crystal  space group  theory  V/N [Å^3/atom]
CsRbPbCl6  F-43m, no. 216  PBEsol  30.4